reaction Rh(EtCp)(chd)* → Rh(cyclo[CH2CHCHCHCHCH])(EtCp)* + H* on Rh(211), chd: 1,3-cyclohexadiene / rev-vdW-DF2 (remark: this method missed its lab check; an adsorbate's ring lies on the surface, and has nearly left its metal; further bonds break past the saddle) / activation barrier from the adsorbed reactant 0.55 eV
cleavage of C2H2* into CHC* and H* on the Al/Cu-terminated (101) surface of θ-phase CuAl2 / RPBE//rev-vdW-DF2 / activation barrier from the adsorbed reactant 1.85 eV / energy of the transition state relative to the gas-phase reactant 0.40 eV
reaction SiH2N(C(CH3)(NCH3))(CH3)* → SiHN(C(CH3)(NCH3))(CH3)* + H* on Ni/Si-terminated NiSi(010) (axes b < a < c) / optB88-vdW//rev-vdW-DF2 (remark: the same calculation in rev-vdW-DF2 missed its lab check; the surface itself rearranges; the saddle is mainly another motion than the bond's breaking) / activation barrier from the adsorbed reactant 0.12 eV
detachment of the dmap ligand from AlH(dmap)* on NiAl(100) (Al-terminated), dmap: 1-dimethylamino-2-propoxide / RPBE//rev-vdW-DF2 / activation barrier from the adsorbed reactant 1.46 eV
the reaction Pt(CH3)(cod)* → Pt(CH3)* + cod* on Pt(111), cod: 1,5-cyclooctadiene / rev-vdW-DF2 (remark: this method missed its lab check) / activation barrier from the adsorbed reactant 0.68 eV
the reaction Mo(NH3)P(PF3)* → MoP(PF3)* + NH3* on Mo/N-terminated β-Mo2N(001) / optB88-vdW//rev-vdW-DF2 (remark: the same calculation in rev-vdW-DF2 missed its lab check) / activation barrier from the adsorbed reactant 0.68 eV
reaction Ru(cyclo[CH2CHCHCHCHCH])(PhEt)* → Ru(PhEt)* + cyclo[CH2CHCHCHCHCH]* on Ru(10-11), PhEt: ethylbenzene / RPBE//rev-vdW-DF2 (remark: an adsorbate's ring lies on the surface, and has nearly left its metal; the saddle is mainly another motion than the bond's breaking) / activation barrier from the adsorbed reactant 0.37 eV
reaction Ti(N(CH3)2)3(Cp)* → Ti(CH3NCH2)(N(CH3)2)2(Cp)* + H* on Si-terminated C49-TiSi2(021) (axes a < c < b) / optB88-vdW//rev-vdW-DF2 (remark: the same calculation in rev-vdW-DF2 missed its lab check) / activation barrier from the adsorbed reactant 0.89 eV / energy of the transition state relative to the gas-phase reactant -0.45 eV
the reaction CO* → C* + O* on Si-terminated ZrSi2(021) (axes c < a < b) / r²SCAN+rVV10//rev-vdW-DF2 (remark: the same calculation in rev-vdW-DF2 missed its lab check) / activation barrier from the adsorbed reactant 0.95 eV / energy of the transition state relative to the gas-phase reactant -0.18 eV
the reaction Al(CH3CH(CH2)CH3)2Cl* → Al(CH3CH(CH2)CH3)2* + Cl* on Al/Cu-terminated η2-CuAl(001) (axes b < c < a) / RPBE//rev-vdW-DF2 / activation barrier from the adsorbed reactant 0.41 eV / energy of the transition state relative to the gas-phase reactant 0.08 eV
CHCHCHCHCCH* → CHCHCH* + CHCCH* on Hf/N-terminated HfN(100) / r²SCAN+rVV10//rev-vdW-DF2 (remark: the same calculation in rev-vdW-DF2 missed its lab check) / activation barrier from the adsorbed reactant 1.28 eV
the reaction Ir(MeCp)(cod)* → Ir(cod)* + (MeCp)* on Ir(211), cod: 1,5-cyclooctadiene / rev-vdW-DF2 (remark: this method missed its lab check; an adsorbate's ring lies on the surface, and has nearly left its metal) / activation barrier from the adsorbed reactant 0.29 eV
the reaction SiH3CH3* → SiH2CH3* + H* on Si-terminated Mo3Si(110) precovered with 17.0 O per nm², 1.35 nm² cell / optB88-vdW//rev-vdW-DF2 (remark: the same calculation in rev-vdW-DF2 missed its lab check on clean surfaces' barriers; the surface itself rearranges; the layer rearranges into a lower form than its reference; it may split as it lands; the layer has a lower arrangement that the search missed; counts from the reactant's rearranged layer; the top may be too high, as its layer is in a higher form than the reactant's; the search may have missed a lower arrangement of the layer; may include a further rebuilding of the surface) / activation barrier from the adsorbed reactant 0.95 eV
reaction Co(EtCp)2* → Co(EtCp)* + (EtCp)* on Si-terminated CoSi2(111) precovered with 2.7 N(CH3)2 per nm², lateral cell area: 1.49 nm² / rev-vdW-DF2 (remark: this method missed its lab check on clean surfaces' barriers) / activation barrier from the adsorbed reactant 2.51 eV / energy of the transition state relative to the gas-phase reactant 1.13 eV
reaction Mo(CH2CHCH2)Cp(CO)2* → MoCp(CO)2* + CH2CHCH2* on Mo(321) / RPBE//rev-vdW-DF2 (remark: an adsorbate's ring lies on the surface, and has nearly left its metal; DFT didn't follow the whole path) / activation barrier from the adsorbed reactant 0.71 eV
the reaction Al(N(CH3)2)(C2H5)2* → Al(C2H5)2* + N(CH3)2* on Al-terminated D023-ZrAl3(110) / r²SCAN+rVV10//rev-vdW-DF2 (remark: the same calculation in rev-vdW-DF2 missed its lab check; a stray imaginary mode, so a lower structure may lie near; a reactant or product has no intact minimum; further bonds break past the saddle) / activation barrier from the adsorbed reactant 0.68 eV / energy of the transition state relative to the gas-phase reactant -1.68 eV
reaction MoH2(cyclo[CCHCHCHCH])(Cp)* → MoH2(Cp)* + cyclo[CCHCHCHCH]* on Si-terminated hexagonal MoSi2(10-11) / rev-vdW-DF2 (remark: this method missed its lab check) / activation barrier from the adsorbed reactant 0.29 eV
RuCl2(CO)* → RuCl2* + CO* on Al/Ru-terminated RuAl(110) / RPBE//rev-vdW-DF2 (remark: the saddle has no imaginary mode on a rigid slab; the saddle is mainly another motion than the bond's breaking) / activation barrier from the adsorbed reactant 0.23 eV
reaction SiHCl3* → SiCl3* + H* on Si-terminated PtSi(011) (axes b < a < c) precovered with 3.8 CH2CHCH2 per nm², lateral cell area: 1.58 nm² / rev-vdW-DF2 (remark: this method missed its lab check on clean surfaces' barriers; the barrier may be too high, as the path starts above the reactants' lowest state) / activation barrier from the adsorbed reactant 0.98 eV / energy of the transition state relative to the gas-phase reactant 0.54 eV
Rh(CH2CHCH2)(CO)2* → Rh(CH2CHCH2)(CO)* + CO* over RhSi(011) in the MnP structure type (b < a < c), Si-terminated, carrying 12.6 Si/nm², lateral cell area: 1.58 nm² / optB88-vdW//rev-vdW-DF2 (remark: the same calculation in rev-vdW-DF2 missed its lab check on clean surfaces' barriers; an adsorbed state may be short-lived; the barrier may be too high, as the path starts above the reactants' lowest state; the search may have missed a lower arrangement of the layer) / activation barrier from the adsorbed reactant 0.87 eV
H2* → 2 H* on Si-terminated tetragonal WSi2(112) with 9.6 Cl atoms per nm² preadsorbed, lateral cell area: 1.24 nm² / RPBE//rev-vdW-DF2 (remark: a stray imaginary mode, so a lower structure may lie near; the surface itself rearranges; the layer rearranges into a lower form than its reference; the barrier may be far too high, as the path may not begin at the reactant's lowest pose; the saddle has no imaginary mode on a rigid slab; counts from the reactant's rearranged layer; the search may have missed a lower arrangement of the layer; may include a further rebuilding of the surface; DFT didn't follow the whole path) / activation barrier from the adsorbed reactant 0.95 eV
decomposition of adsorbed SiH2Br2 to adsorbed SiHBr2 and adsorbed H on silicon-terminated HfSi(210) (indexed with b < c < a) / r²SCAN+rVV10//rev-vdW-DF2 (remark: the same calculation in rev-vdW-DF2 missed its lab check; it probably has a faster way to split) / activation barrier from the adsorbed reactant 0.42 eV / energy of the transition state relative to the gas-phase reactant -1.64 eV
Al(CH3CH(CH2)CH3)2(CH2CHCH2)(a) → Al(CH3CH(CH2)CH3)(CH2CHCH2)(a) + CH3CH(CH2)CH3(a) on Ni2Al3(10-11), Al-terminated / RPBE//rev-vdW-DF2 (remark: the barrier may be too low, as DFT didn't follow the whole path) / activation barrier from the adsorbed reactant 0.39 eV / energy of the transition state relative to the gas-phase reactant -0.40 eV
the reaction CH2CHCCH* → CH2CHCC* + H* on Si/Ti-terminated Ti5Si3(0001) / rev-vdW-DF2 (remark: this method missed its lab check; the program warned about an electronic state) / activation barrier from the adsorbed reactant 1.41 eV / energy of the transition state relative to the gas-phase reactant -3.28 eV